Q: What does LAK on r2SCAN geometries give for P-doped CdTe (F-43m, 4.5×10²⁰ cm⁻³, 3.12% of Te sites substituted) (periodic dopant array, charge state q = 0, cell fixed to the undoped r2SCAN+rVV10 lattice, no SOC) (remark: the same calculation in HSE06 missed its lab check)?
A: The computed energy gap change of the dopant-free host with an equal number of holes in a homogeneous neutralizing background is 0.007 eV, the optical band gap widening (undoped host, same hole concentration, jellium background) is 0.257 eV, the hole effective mass from the plasma frequency (undoped host in jellium, same p) is 0.622 mₑ and the unscreened plasma energy of the pristine host with as many holes and a uniform compensating background charge is 1.00 eV.

Q: What does LAK on r2SCAN+rVV10 geometries give for 2H-phase MoSe2 (P63/mmc) with 4.17% Ru-for-Mo substitution (dopant concentration 6.7×10²⁰ cm⁻³) (bulk van der Waals crystal, ordered neutral dopants, lattice fixed at undoped-host r2SCAN+rVV10 values, mm2 (C2v) site, without spin-orbit coupling) (remark: not checked against measurements; another form is close in energy, and other methods may prefer it)?
A: The shift on doping of the fourth-lowest level into which the conduction band edge splits is 0.076 eV, the weight in the spectral function of the fourth-lowest split conduction-band-edge level is 8 %, the shift on doping of the fifth-lowest level into which the conduction band edge splits is 0.245 eV and the spectral weight of the fifth-lowest level into which the conduction band edge splits is 9 %.

Task: estimate the r2SCAN+rVV10 result for the reaction In-O + HCl → In-Cl + H-O of one molecule with one In-O bond in a-In2O3 (one representative bond of length 2.27 Å between the attacked In (bound to 5 O) and the departing O (bound to 4 In, at 89°, 92° and 115° to the bond)) (remark: a learned potential made the glass; other bonds change too; the molecule falls apart with no barrier).
Answer: ΔE_ZPE for the reaction (starting from the free gas and the empty glass) 0.18 eV

Q: What does HSE06 on r2SCAN geometries give for an O atom (bonded to 3 Ga; 3.84 Å from the defect) at an O vacancy holding one H (charge -1; as H on metal; the missing O was bonded to 1 In and 2 Ga; nearest metals Ga at 1.6 Å, In at 1.7 Å, Ga at 2.2 Å, Ga at 3.3 Å and In at 3.4 Å) in amorphous In-Ga oxide (In:Ga = 1:5) (remark: such values missed their lab check; a learned potential made the glass; metals trap two of the electrons, and in HSE06 such forms are almost never as stable as charge +1; includes a lasting rearrangement of the glass)?
A: The ¹⁷O quadrupole coupling constant (C_Q) is 6.75 MHz.

Task: estimate the HSE06 result for the C-La pair (C_{O}–La_{Al}) in corundum (alumina) (lowest-energy configuration for each charge state) (remark: not checked against measurements).
Answer: relaxation volume of the defect with charge 0 22.3 Å³, dE_f/dε for biaxial strain in the (001) plane, tension positive, q = 0 -593 meV/%, dE_f/dε for uniaxial stress ∥ [100] (ε > 0 in tension, q = 0, min. over orientations) -318 meV/% and strain derivative of the defect formation energy for uniaxial stress along [100] (tensile strain positive), charge state 0, maximum over defect orientations -101 meV/%

Task: estimate the r2SCAN+rVV10 result for the etch step Cl2(g) → Cl (on a further Ge) + Cl (on the site's neighbour Ge), with the surface's Ge-Ge and Ge-Ge parted, and Ge-H formed (the first reaction of Cl2 near the Ge-Ge back bond of (*Ge)3GeH) on Ge(111), with one H on each top Ge atom (1.25 nm² cell) (remark: its k-points omit Γ, so the gap may be too wide).
Answer: energy of the highest occupied state of the initial slab, referenced to vacuum -4.69 eV and position of the slab's lowest empty level prior to reaction, with the vacuum level set to zero -3.21 eV

Task: estimate the r2SCAN result for dissolved Os in RuSi [Pm-3m] (rich limits set by the pure elements or spontaneous vacancies, ignoring other compounds) (remark: not checked against measurements).
Answer: Ru-rich equilibrium activation enthalpy of interstitial diffusion, with its most stable site as the zero of energy 9.30 eV and Si-rich equilibrium activation enthalpy of interstitial diffusion, with its most stable site as the zero of energy 9.57 eV

Q: What does r2SCAN-D4//ωB97X-D3(BJ) give for the gas-phase ligand exchange Sc(acac)3 + BH3 → ScH(acac)2 + BH2OC(CH3)(CHC(CH3)(O)) (acac: acetylacetonate) (remark: not checked against measurements)?
A: The enthalpy of the singlet transition state for step 2 of 2 relative to the separated reactants at 298 K is 93.5 kJ mol⁻¹.